First-principles data

Sr3Fe2IrO9 [C2/m, monoclinic] | r2SCAN+U shifted to the HSE06 gap | computed onset above band gap: 0.01 eV | onset of direct absorption at 10 per μm: 1.87 eV | direct absorption at 589 nm: 28 per μm | efficiency of an ideal solar cell 0.5 μm thick by direct absorption: 30.7 %
Mn3Sb(PO4)4 [Pm, monoclinic] | r2SCAN+U shifted to the HSE06 gap | computed onset above band gap: 0.16 eV | onset of direct absorption at 10 per μm: 1.47 eV | direct absorption at 589 nm: 1.0 per μm | efficiency of an ideal solar cell 0.5 μm thick by direct absorption: 25.2 %